bare (100)-oriented germanium surface with asymmetric dimers in a primitive (2×2) pattern, In atom (in C2H6In; bonded to 2 C, and to 2 Ge of the surface) of the adsorbed product of the step InMe3 → InMe2* + Me*, coverage 0.78 per nm² / PBEsol ΔSCF on r2SCAN+rVV10 geometries (remark: not checked against measurements; the product may have lower forms) / BE(In 3d5/2) − BE(In 3d5/2, In bonded to 3 C in gaseous InMe3) -1.95 eV
bare amorphous Al2O3, In atom (bonded to 2 C, and to O of the surface) of intact adsorbed InMe3, coverage 0.90 per nm² / HSE06 ΔSCF on r2SCAN+rVV10 geometries (remark: not checked against measurements; one small patch, and a learned potential made the glass; partly dissociated, with a bond stretched by over 18%; at best metastable, as a reacted form is lower) / BE(In 3d5/2) − BE(In 3d5/2, In bonded to 3 C in gaseous InMe3) 0.47 eV